| formula | symmetry | case | method | remark | ω_max(Γ) [cm^-1] |
|---|---|---|---|---|---|
| monoclinic Cd2HgS2Te | Cm, No. 8 | - | Stillinger-Weber (force field) | without LO-TO splitting | 361 |
| tetragonal Cd2SeTe | P-4m2, No. 115 | uniaxial [100] strain of +2% | Stillinger-Weber (force field) | without LO-TO splitting | 240 |
| NbCu2 | Immm | - | WC | without LO-TO splitting | 235 |
| monoclinic C2N2O6S2 | C2/c, No. 15 | external pressure of 6 GPa | HSE06+D3(BJ) | without LO-TO splitting | 1809 |
| tetragonal Au2CCoMg | P4/mmm, No. 123 | - | SevenNet-l3i5 (machine-learned potential) | without LO-TO splitting | 890 |
| monoclinic C6H4N2Se | P2_1/c, No. 14 | external pressure of 6 GPa | r²SCAN+D3(BJ) | without LO-TO splitting | 3263 |
| orthorhombic ClGeH3 | Cmc2_1, No. 36 | external pressure of 4 GPa | HSE06+D3 | without LO-TO splitting | 2284 |
| La2Co3Ga | R-3m | - | MACE-MPA-0 (machine-learned potential) | without LO-TO splitting | 220 |
| tetragonal Cd2MgTe4Zn | P-42m, No. 111 | - | PET-MAD-S 1.6 (machine-learned potential) | without LO-TO splitting | 255 |
| trigonal Hg3Se5TeZn3 | P3m1, No. 156 | - | MACE-MPA-0 (machine-learned potential) | without LO-TO splitting | 204 |
| YAg | Cmcm | - | HSE12s | without LO-TO splitting | 142 |
| orthorhombic AuOTeY | Cmme, No. 67 | - | SevenNet-l3i5 (machine-learned potential) | without LO-TO splitting | 432 |
| tetragonal GaTi2Zn | P4/mmm, No. 123 | - | PBEsol | without LO-TO splitting | 323 |
| cubic Co4IrTi | F-43m, No. 216 | - | MACE-MPA-0 (machine-learned potential) | without LO-TO splitting | 286 |
| orthorhombic CoCrW | Imma, No. 74 | - | PET-OMat-S (machine-learned potential) | without LO-TO splitting | 379 |
| trigonal Hg4Se7TeZn4 | P3m1, No. 156 | - | PET-OMat-S (machine-learned potential) | without LO-TO splitting | 214 |